Computed values

With LC-ωPBE-D3(BJ)/SMD//B3LYP-D4, we obtain for the breaking of the Si-N bond of the SiN_x model cluster Si(OH)₃-N(SiH₃)₂ by the H₃PO₄/H₃O⁺ pair in water (reactants plus 3 explicit H2O, preformed etchant complex conc. 1 M, associative mechanism) (remark: this method missed its lab check) a G_rel of the reactant complex (RC) at 25 °C, with the infinitely separated reactants set to zero of 14.0 kJ/mol, a ΔG‡(TS1) vs. separated reactants (Si–O formation, 25 °C) of 52.4 kJ/mol, a Gibbs free energy of the intermediate (adduct) relative to the separated reactants at 25 °C of 17.3 kJ/mol, a ΔG_TS2 relative to the free reactants (Si-N breaking, T = 25 °C) of 30.5 kJ/mol and a G_rel of the product complex (25 °C, reference: infinitely separated reactants) of -22.2 kJ/mol. Calculations on Ga–N bond oxidation in GaCl₂(H₂O)-NH₂ (GaN cluster model) by aqueous Br₂ (3 further explicit waters, etchant at 1 mol/L) with ωB97M-V/SMD//B3LYP-D4 (remark: this method missed its lab check; includes the metal's uptake of water; the metal may hold too few waters) yield a G_rel of the reactant complex (RC) at 25 °C, with the infinitely separated reactants set to zero of 28.7 kJ/mol and a G_rel of the product complex (25 °C, reference: infinitely separated reactants) of 22.7 kJ/mol. Calculations on the aqueous cleavage of the Sn-O bond of Sn(OH)3-OZn(OH)(H2O)2 (a cluster model of an oxide of In, Ga, Zn or Sn, such as IGZO or ITO) by acid hydrolysis with H3O⁺ (hydrolysis in 1 M etchant with 3 extra explicit solvent waters) with PBE0-D3(BJ)/SMD//B3LYP-D4 (remark: this method missed its lab check; includes the metal's uptake of water; the metal may hold too few waters; forms with a further bridge, which can be much lower, were left out) yield a G_rel of the reactant complex (RC) at 25 °C, with the infinitely separated reactants set to zero of -108.5 kJ/mol, a relative Gibbs free energy of the Sn–O cleavage TS at 25 °C (separated reactants = 0) of -42.5 kJ/mol and a G_rel of the product complex (25 °C, reference: infinitely separated reactants) of -87.9 kJ/mol. With r²SCAN-D4/SMD//B3LYP-D4, we obtain for aqueous-phase scission of the silicon–oxygen bond in SiF₃-OSi(OH)₃ (a molecular model for SiO₂) by NH₃ (3 extra explicit H2O, [etchant] = 1 M, associative pathway) (remark: this method missed its lab check) a G_rel of the reactant complex (RC) at 25 °C, with the infinitely separated reactants set to zero of 2.6 kJ/mol, a ΔG‡(TS1) vs. separated reactants (Si–N formation, 25 °C) of 23.0 kJ/mol, a Gibbs free energy of the first intermediate (adduct) relative to the separated reactants at 25 °C of -17.4 kJ/mol, a ΔG_TS2 relative to the free reactants (Si-O bond forming, T = 25 °C) of 9.4 kJ/mol, a G(INT2, adduct) − G(separated reactants) at 25 °C of -15.6 kJ/mol and a relative free energy ΔG of the adduct INT3 at 25 °C with the separated reactants as reference of 6.9 kJ/mol.